First-principles data

With r²SCAN+rVV10, we obtain for a free-standing (100) film of 6 cation layers cut from polar orthorhombic (Pca21) ZrO2 (polar axis c, 1×2 cell, bare, doped with 1 Hf for Zr per 51 Å² cell, dopants in the second cation layer) (remark: not checked against measurements; the doped film is only metastable) an average effective coordination number (ECN) of hafnium atoms of 6.2, an average bond length around hafnium of 2.109 angstrom, an average Bader effective charge of Hf of 2.65 e and a mean Δ(bond vector) far from dopants of 0.00 angstrom.